Computed values

Within transition-state theory on r²SCAN+rVV10 (no better than guessing on published processes), the initial uptake of MoO2Cl2 with no inhibitor on clean (0001) surface of ruthenium in comparison with amorphous HfO₂ bearing 6.7 OH per square nanometer (precursor partial pressure 10 Pa) (remark: this method missed its lab check on sticking probabilities; first steps on ideal surfaces, not a film's selectivity; one patch of a glass that a learned potential made; this approach missed its lab check on selectivity; uptake on Ru(0001) may be too high) is found to have a log10 of the Ru(0001)/HfO₂ uptake rate ratio at 250 °C of 0.0, a log10 of the Ru(0001)/HfO₂ uptake rate ratio at 400 °C of 0.0 and a log10 of the Ru(0001)/HfO₂ uptake rate ratio at 550 °C of 0.0.